One impact of a neutral 50 eV Ar atom on β-Si3N4(0001) (6.0 NH2, 6.0 NH per nm²) after NH2 → F exchange at 4.0 per nm² (incident along the normal, aimed at a point 0.1 Å from the highest Si atom, on a line that passes 0.54 Å from H 0.8 Å above the top and 0.95 Å from N at the top, slab at 0 K, at the moment of the greatest force on the projectile) was studied in r²SCAN molecular dynamics (remark: one trajectory, not a mean), where its F_projectile equals 35.6 eV/Å, its internuclear distance between the projectile and the closest Si atom equals 1.59 Å, its vertical distance of the projectile below the host's top atom (negative above it) equals 0.17 Å and its E_kin of the projectile equals 10.72 eV.